Simulation summary

When the reaction Hf(MeCp)2Me2 → C14H19Hf* + H* (by C-H scission; Hf(MeCp)2Me2 = dimethylbis(methylcyclopentadienyl)hafnium) on clean (0001) facet of Ru (surface cell area 1.57 nm²) is calculated with RPBE//r²SCAN+rVV10 (remark: not checked against measurements), the reaction energy (from the separated reactants to the adsorbed products, with the surface annealed) is 0.99 eV.
When the reaction [C2H5O]* + MoCl5 → Cl* + [C2H5O]MoCl4* at a full inhibitor layer of ethanol (bound by EtOH → C2H5O* + ½ H2; 5.4 per nm²) on clean (0001) facet of Co (surface cell area 1.47 nm²) is calculated with rev-vdW-DF2//r²SCAN+rVV10 (remark: not checked against measurements; its electronic state is in doubt), the reaction energy (from the separated reactants to the adsorbed products) is -1.13 eV.
When the reaction O-H* + Ru(tmm)(CO)3 → O-Ru(CO)3(tmm·H)* (Ru(tmm)(CO)3 = tricarbonyl(trimethylenemethane)ruthenium) on hydroxylated monoclinic HfO<sub>2</sub>(-111) slab with a terminal OH density of 2.3 nm⁻² and a bridging OH density of 2.3 nm⁻² (surface cell area 1.31 nm²) is calculated with rev-vdW-DF2//r²SCAN+rVV10 (remark: not checked against measurements; includes a surface proton's move; the reference surface relaxed to a lower form; the surface rearranged as it relaxed), the reaction energy (from the separated reactants to the adsorbed products) is -0.33 eV.
We ran rev-vdW-DF2//r²SCAN+rVV10 on the reaction Si-H* + MoO2Cl2 → Si-(MoO2Cl2·H)* on (NH<sub>2</sub> + H)/Si(100)-(2×1) (1 NH<sub>2</sub> and 1 H per dimer, all NH<sub>2</sub> on the same side of the row) (surface cell area 1.18 nm²) (remark: not checked against measurements) and found that its reaction energy (from the separated reactants to the adsorbed products) is -1.20 eV.